Simulation summary

LAK on r2SCAN geometries gives a Zn atom (bonded to 3 O; 3.90 Å from the defect) at an O vacancy holding one H (charge -1; as H on metal; the missing O was bonded to 2 In and 1 Ga; nearest metals Ga at 1.8 Å, In at 2.2 Å, Zn at 2.7 Å, Ga at 3.0 Å and In at 3.2 Å) in amorphous InGaZnO4 of low density (4.75 g/cm³) (remark: such values missed their lab check; a learned potential made the glass; it may ionize in a larger cell; metals trap two of the electrons, and in HSE06 such forms are almost never as stable as charge +1) a quadrupole coupling C_Q of ⁶⁷Zn of 50.1 MHz.